DFT results

## initially bare 4H-SiC(11-20) slab + 7.5 H nm⁻², reaction H(g) → H(surface), lateral cell area of 1.07 nm²
r2SCAN+rVV10 results
remark: this method missed its lab check on metals
average reaction energy from zero to this coverage: -3.62 eV

## α-Al<sub>2</sub>O<sub>3</sub>, Mg–Si defect pair (MgAl–SiAl), charge -1, spin 1/2, about C1 symmetry, nucleus: O with 3 Al at 1.79 to 1.92 Å, 2.32 Å from the atom with the most spin
hybrid DFT (HSE06) results
remark: this charge is never the stable one
oxygen-17 hyperfine interaction tensor eigenvalue closest to zero: -79.9 MHz
intermediate-magnitude principal value of the ¹⁷O hyperfine tensor: -80.0 MHz
largest-magnitude principal value of the ¹⁷O hyperfine tensor: -113 MHz
core contribution to the ¹⁷O Fermi contact term: 7.62 MHz